## tetragonal ordered PbSe0.25Te0.75 (#123)
HSE06 hybrid DFT results
lowest optical phonon frequency at Γ (imaginary shown as negative): -52.91 1/cm

## monoclinic ordered Mg2Ta0.5Nb0.5N3 (#8), biaxially strained by +2.4% in the (100) plane
r2SCAN meta-GGA results
εs: 10.1

## rhombohedral ordered Ge0.6Si0.4 (#166)
r2SCAN+SOC results
atomic volume: 21.6 Å^3/atom

## tetragonal ordered Hf0.75Ti0.25C (#123)
DFT (PBEsol) results
density of states within about 0.2 eV of the Fermi energy: 0.149 states/eV per atom
Hill-averaged shear modulus GH: 187.6 GPa
E_VRH: 449.9 GPa
elastic modulus C11: 492.6 GPa
elastic modulus C12: 148.4 GPa
elastic modulus C13: 104.7 GPa

## YSc3Al4Si4 (Cm)
rev-vdW-DF2 results
density of states within about 0.4 eV of the Fermi energy: 0.337 states/eV per atom

## hexagonal BaLiSi (#194)
DFT (PBEsol) results
density of states within about 0.2 eV of the Fermi energy: 1.517 states/eV per atom
Hill-averaged shear modulus GH: 6.21 GPa
E_VRH: 17.38 GPa
elastic modulus C11: 49.94 GPa
elastic modulus C12: 24.11 GPa
elastic modulus C13: 24.99 GPa

## CrB-type YSi (Cmcm)
WC results
density of states within about 0.2 eV of the Fermi energy: 0.544 states/eV per atom
⟨vF⟩: 4.267 10⁵ m/s

## monoclinic Al6Ti (#12)
EAM (force field) results
atomic volume: 16.9 Å^3/atom

## MgGeO3 (P21/m), +1.2% biaxial strain in the (001) plane
HSE06+D3 results
a-axis length: 5.587 Å
b-axis length: 3.010 Å
lattice parameter c: 7.387 Å
density: 3.925 g/cm3
mean nearest-neighbor separation: 1.791 Å
shortest O–X distance (X in the first shell): 1.720 Å
experiment: unstrained MgGeO3 (ilmenite, R-3): density 4.97 g/cm³

## Al3N2P (P31m)
DFT (PBEsol) results
mean long-wavelength refractive index: 2.571

## tetragonal AlHfIr2Y (#119)
optB88-vdW results
lowest optical phonon frequency at Γ (imaginary shown as negative): 87.38 1/cm

## monoclinic Ba2PbSrTe4 (#10)
r2SCAN meta-GGA results
density: 5.587 g/cm3
mean nearest-neighbor separation: 3.385 Å
a-axis length: 8.376 Å
b-axis length: 4.841 Å
lattice parameter c: 8.395 Å
conventional unit-cell parameter β: 109.5 °

## VNi2 (Cmcm), on the lattice of NbNi2
DFT (PBEsol) results
density of states within about 0.4 eV of the Fermi energy: 0.988 states/eV per atom
maximum phonon frequency at Γ (simulation cell): 221.2 1/cm

## hexagonal beta-CCuNS, biaxially strained by +1% in the (10-10) plane
r2SCAN meta-GGA results
εs: 5.3

## SrPb3Se4 (Cmmm)
DFT (PBEsol) results
remark: without LO-TO splitting
highest Γ-point phonon frequency: 148 1/cm

## orthorhombic ordered Cd0.25Zn0.75S0.5Se0.5 (#38)
PET-OMAD-S (machine-learned potential) results
Hill-averaged shear modulus GH: 25.70 GPa
E_VRH: 68.02 GPa
ν_VRH: 0.323
longitudinal wave speed cL in a polycrystal: 4.443 km s⁻¹
transverse elastic wave velocity in the polycrystal: 2.271 km s⁻¹
elastic Debye temperature θD: 269.9 K

## tetragonal LuMgNO (#123), biaxially strained by +2% in the (110) plane
r2SCAN meta-GGA results
lowest optical phonon frequency at Γ (imaginary shown as negative): 45.25 1/cm

## tetragonal cadmium orthosilicate (#122)
CAM-B3LYP+SOC results
atomic volume: 13.9 Å^3/atom

## tetragonal As2SiSr (#122)
mBEEF results
electron effective mass m*: 0.41 m_e

## monoclinic BiLi2Te4Y (#10)
r2SCAN meta-GGA results
atomic volume: 29.5 Å^3/atom

## tetragonal CuPd2 (#139), in the PtPd2 lattice
DFT (PBEsol) results
density of states within about 0.2 eV of the Fermi energy: 1.271 states/eV per atom
⟨vF⟩: 2.982 10⁵ m/s

## tetragonal CLaRh2Si2 (#139)
HSE06 hybrid DFT results
lowest optical phonon frequency at Γ (imaginary shown as negative): 100.5 1/cm

## monoclinic ordered Na0.25Li0.75CuS (#12)
r2SCAN meta-GGA results
E_f: -0.80 eV/atom

## trigonal AgAt6Au2Li3 (#157)
HSE06 hybrid DFT results
calculated electronic band gap: 1.29 eV

## monoclinic Br3LiSn (#11), shear strain of +3.38% between the [100] and [010] directions
DFT (PBEsol) results
energy difference ΔE with respect to the unstrained lattice: 0.193 meV atom⁻¹
σ_shear: 0.059 GPa

## tetragonal AuF4Sc (#123)
r2SCAN+D3(BJ)-ATM results
atomic volume: 12.9 Å^3/atom

## ScAgSi (P-6m2)
MACE-MPA-0 (machine-learned potential) results
remark: without LO-TO splitting
highest Γ-point phonon frequency: 303 1/cm

## Ti2As (P-62m)
optB88-vdW results
remark: doubtful: the average over energy may be far from the value at the Fermi level itself, and can even change the other way
density of states within about 0.2 eV of the Fermi energy: 1.225 states/eV per atom

## Pd2Ni2GeSi (P4mm)
PET-OMat-S (machine-learned potential) results
remark: without LO-TO splitting
highest Γ-point phonon frequency: 401 1/cm

## monoclinic aluminum niobate, biaxially strained by -2% in the (001) plane
r2SCAN meta-GGA results
energy difference ΔE with respect to the unstrained lattice: 12.25 meV atom⁻¹
average in-plane stress (σxx + σyy)/2 (tensile > 0): -8.566 GPa

## orthorhombic ordered YSc0.5In0.5N2 (#65), uniaxially strained by -1% along [010]
r2SCAN meta-GGA results
remark: without LO-TO splitting
highest Γ-point phonon frequency: 635 1/cm

## trigonal BiCdI6Rb (#149), external pressure of 3 GPa
HSE06 hybrid DFT results
atomic volume: 40.3 Å^3/atom